Computed values

Q: What does r2SCAN give for Pt on the Ir site (4-fold site) in Mg2Ir5AlB2 in P4/mbm (on 1 of 20 sublattice sites)?
A: The cell parameter a is 9.392 Å, the c is 2.924 Å, the mean distance between the dopant and its 4 nearest neighbours is 2.278 Å and the relative change in volume per atom is 0.237 %.

Q: What does HSE06 give for strontium molybdate (SrMoO4) in Cmcm?
A: The cell parameter a is 7.687 Å, the cell parameter along the b axis is 6.846 Å, the c is 7.683 Å, the density is 4.067 g cm⁻³, the average nearest-neighbor distance ⟨dNN⟩ is 1.880 Å and the minimum atomic pair distance r_min is 1.754 Å.
Measurements on SrMoO4 (scheelite, I41/a) find a density of 4.662 g/cm³.

Task: estimate the r2SCAN result for Si on the Sb site (next to 2 Al and 2 In) in ordered In0.2Ga0.2Al0.6Sb in P1 (on 1 of 15 sublattice sites).
Answer: cell parameter a 4.384 Å, cell parameter along the b axis 6.211 Å, c 11.60 Å, mean distance between the dopant and its 4 nearest neighbours 2.514 Å and relative change in volume per atom -1.698 %

Q: What does r2SCAN give for Bi on the Te site (next to 2 Cd and 2 Zn) in ordered Cd0.25Zn0.75S0.25Te0.75 in Pmm2 (on 1 of 12 sublattice sites)?
A: The cell parameter a is 4.194 Å, the cell parameter along the b axis is 8.688 Å, the c is 6.051 Å, the mean distance between the dopant and its 4 nearest neighbours is 2.780 Å and the relative change in volume per atom is 0.081 %.